First-principles data

The reaction In-O + NH3 → In-NH2 + H-O of one molecule with one In-O bond in amorphous In2O3 (at one 2.15 Å bond picked for a low product, with the attacked In bonded to 6 O, and the leaving O to 4 In at angles of 95°, 103° and 124° to the bond) was studied in r2SCAN+rVV10 (remark: not checked against measurements; a learned potential made the glass; the search is unsure in glasses with a metal), where its ΔE(free molecule + empty glass → pre-reaction complex) equals 0.84 eV.
The reaction Al-O + H2 → Al-H + H-O of one molecule with one Al-O bond in amorphous Al3O3N (at one 1.79 Å bond picked as typical, with the attacked Al bonded to 2 O and 2 N, and the leaving O to 3 Al at angles of 119° and 139° to the bond) was studied in r2SCAN+rVV10 (remark: not checked against measurements; a learned potential made the glass; the search is unsure in glasses with a metal), where its ΔE(free molecule + empty glass → pre-reaction complex) equals 1.09 eV.